First-principles data

Task: estimate the r²SCAN+rVV10 result for Bi25O38 (#1).
Answer: bulk modulus B 50 GPa

Task: estimate the r²SCAN result for La2Ir3Al5 (#72).
Answer: bulk modulus B 125 GPa